First-principles data

bixbyite indium oxide (Ia-3, #206), Ca substituting for In (Ca_{In}), charge +1, spin 1, on the In site with 6 O at a mean 2.18 Å, about Ci symmetry, nucleus: In with 6 O at 2.11 to 2.24 Å, 2.23 Å from the atom with the most spin, mean of 2 alike
functional: r2SCAN on HSE06 geometries
remark: a lower, rearranged state exists; the isotropic part lacks core polarization
isotropic hyperfine coupling constant a_iso for ¹¹⁵In: -34.0 MHz
anisotropic ¹¹⁵In hyperfine interaction constant b (A∥ = a + 2b): -1.32 MHz